First-principles data

Li8H6O6BrCl (space group Pm) | PBEsol+D3(BJ) (remark: doubtful: it includes the strain energy of another functional's geometry) | energy of mixing from Li4H3O3Br and Li4H3O3Cl in the P21/m structure 1.444 meV/atom